Simulation summary

MS2 predicts that La2NiP2 (space group #139) ((100) plane strained biaxially by +1.5%) has an electronic DOS in a window of about ±0.2 eV centered on the Fermi energy of 0.267 states/eV per atom.